{"formula": "orthorhombic perovskite GaYO₃", "case": "P substituting for O (4-fold site), 1 in 24", "xc": "DFT-PBEsol", "substitution energy [eV]": 7.70}
{"formula": "blue gold (In₂Au)", "case": "Cr substituting for Au, 1 in 8", "xc": "DFT-PBEsol", "substitution energy [eV]": 2.15}
{"formula": "Au4Cu", "sg": "I4/mmm", "case": "Pt substituting for Au (next to 8 Au and 4 Cu), 1 in 20", "xc": "DFT-PBEsol", "substitution energy [eV]": -0.13}
{"formula": "AuPdZr₂", "sg": "P4/mmm, No. 123", "case": "Hg substituting for Au, 1 in 8", "xc": "r²SCAN+SOC", "substitution energy [eV]": 0.60}